First-principles data

CuAg (P$\bar{3}$m1, #164) by PET-OMat-S (machine-learned potential) -> frequency of the lowest Γ-point optical mode (negative values denote imaginary frequencies) 47.75 cm-1
Fr2K2OBrCl (I4mm) by TASK -> CBM effective mass 0.43 m0
TaNi (P4/mmm, #123), lattice parameters set to TaPd values by PBEsol -> mean density of states in a window of roughly ±0.2 eV centred on E$_F$ 0.998 states/eV per atom, ⟨v$_F$⟩ 4.089 10⁵ m/s, largest on-site spin moment 0.000 μ_B, isotropically averaged Drude plasma energy 5.877 eV, in-plane Drude plasma frequency 6.056 eV, free-carrier plasma energy in the c direction 5.503 eV
Ti$_6$HfSiC$_4$ (P$\bar{6}$m2, #187) by HSE06 -> mean density of states in a window of roughly ±0.4 eV centred on E$_F$ 0.319 states/eV per atom
In$_2$SnTeO$_8$ (Cmmm, #65) by r2SCAN -> cell volume per atom 12.4 A^3/atom
ordered CaS$_{0.25}$Se$_{0.75}$ (Cmmm, #65), biaxially strained by -2.4% in the (001) plane by LMBJ -> computed band gap 2.80 eV
ZrSi (Fm$\bar{3}$m, #225) by r2SCAN -> bulk modulus K 116 GPa
ScAgF$_4$ (P4/mmm, #123) by LDA -> computed band gap 2.32 eV
Hf$_2$TiSeS$_5$ (Cm, #8) by rev-vdW-DF2 (remark: doubtful) -> CBM effective mass 0.72 m0
Pb$_7$STe$_6$ (R$\bar{3}$m, #166) by LDA -> ΔE$_f$ -0.40 eV/atom
MgVO$_3$ (Cmcm, #63), biaxially strained by -0.8% in the (100) plane by PBEsol+DMFT -> computed band gap 1.56 eV
Ga$_4$Al$_3$As$_7$ (R3m, #160) by TM -> computed band gap 1.16 eV
In$_2$Ga$_2$TiN$_5$ (R3m, #160) by r2SCAN -> mean density of states in a window of roughly ±0.2 eV centred on E$_F$ 0.138 states/eV per atom, spin polarisation of the electronic states near the Fermi level 13.52 %, largest on-site spin moment 0.438 μ_B
MgAlNS (P4/mmm) by r2SCAN -> frequency of the lowest Γ-point optical mode (negative values denote imaginary frequencies) -302.9 cm-1
ordered AlP$_{0.75}$As$_{0.25}$ (R$\bar{3}$m, #166) by HSE06 -> mean density of states in a window of roughly ±0.2 eV centred on E$_F$ 0.193 states/eV per atom, Voigt–Reuss–Hill shear modulus 64.58 GPa, Young's modulus E in the Hill approximation 161.3 GPa, elastic stiffness c11 196.1 GPa, elastic stiffness c12 69.68 GPa, elastic stiffness c13 61.59 GPa
In2Al3GaAs4P2 (Cm), at 3 GPa by N12 -> cell volume per atom 22.3 A^3/atom
MoRu (Pmmn, #59) by PBEsol -> bulk modulus K 296 GPa
CsTlInNbTe4 (I222) by LAK (remark: doubtful: it includes the strain energy of another functional's geometry) -> formation energy referenced to the I$\bar{4}$2m phases of CsTl$_2$NbTe$_4$ and CsIn$_2$NbTe$_4$ -4.039 meV per atom
Al2CO (R-3m) by AM05 -> computed direct gap E$_g$,dir 0.586 eV
Ta2MoCO2 (Pm, no. 6), on the lattice of Ta2MoCN2 by AM05 -> mean density of states in a window of roughly ±0.2 eV centred on E$_F$ 0.607 states/eV per atom
ScBi$_3$As$_4$O$_{16}$ (P2, #3) by PBEsol -> static k value 33.3
SrInGe (C2/m) by PBEsol -> isotropic aggregate V$_P$ 3.604 km/s, polycrystalline transverse sound velocity 2.021 km/s, Θ$_D$ (elastic) 225.7 K
Ag$_2$InSnSb$_2$ (R3m, #160), [0001] axis strained uniaxially by -0.75% by PBEsol -> cell volume per atom 25.0 A^3/atom
wurtzite GaN (P6$_3$mc, #186), biaxially strained by -1% in the (10$\bar{1}$0) plane by r2SCAN -> c 5.142 Å, volumetric mass density 6.163 g/cm^3, average nearest-neighbor distance ⟨d$_{NN}$⟩ 1.940 Å, shortest Ga–neighbor distance in the first coordination shell 1.940 Å, first-shell Ga bond distance (max.) 1.945 Å, lattice strain Δd/d$_0$ of the (10$\bar{1}$0) planes 0.660 % [measured: unstrained GaN (P63mc): a = 3.189, c = 5.186 Å (300 K); unstrained GaN (wurtzite, P63mc): density 6.1 g/cm³ (300 K)]